DFT results

## β-In$_{2}$Se$_{3}$
hybrid DFT (HSE06) results
computed band gap: 0.6 eV
measured: band gap 1.31 eV (β)

## LaWN3 [R3c]
DFT (r2SCAN) results
crystallographic density D$_{x}$: 9.35 g/cm³
energy above the convex hull of competing phases: -93 meV/atom
cohesive energy of the solid: 6.47 eV/atom

## CaBe$_{31}$Te$_{32}$ [P$\bar{4}$3m, #215]
DFT (r2SCAN) results
net spin moment: 0.0 Bohr magnetons per atom

## LiIn2SbN4 [Pmn21]
r²SCAN+rVV10 results
crystallographic density D$_{x}$: 6.00 g/cm³
cohesive energy of the solid: 3.74 eV/atom

## (211) cubic Laves phase TiCr$_{2}$ surface, spin-paired calculation
DFT (r2SCAN) results
γ$_{surf}$: 3.3 J m-2

## (001) Pt$_{3}$Rh$_{6}$Se$_{16}$ surface [P2/m, #10]
r²SCAN+rVV10 results
work function Φ: 5.5 eV

## Pd$_{6}$SiTe$_{2}$ [P$\bar{6}$2m, #189]
DFT (PBEsol) results
crystallographic density D$_{x}$: 10.20 g/cm³
energy above the convex hull of competing phases: 49 meV/atom
DOS at E$_{F}$: 0.32 per eV per atom

## Ti$_{2}$CuZnGe$_{2}$ [Pmn2$_{1}$, #31]
DFT (r2SCAN) results
ΔH$_{f}$: -0.4 eV/atom

## Ba$_{3}$CrO$_{5}$ [I4/mcm, #140]
r²SCAN+U results
ΔH$_{f}$: -2.8 eV/atom

## Rh3Pt8Ge [P-3m1]
DFT (r2SCAN) results
ΔH$_{f}$: -0.1 eV/atom

## (0001) Li$_{2}$Pd$_{2}$In surface [R$\bar{3}$m, #166]
RPBE results
DFT-RPBE adsorption energy E$_{ad}$ of molecularly adsorbed CO$_{2}$: -0.88 eV

## Cu6PtO8 [Immm]
r²SCAN+U results
maximum local magnetic moment: 0.65 Bohr magnetons
J$_{s}$: 0.00 T
abs(P(E$_{F}$)): 100 %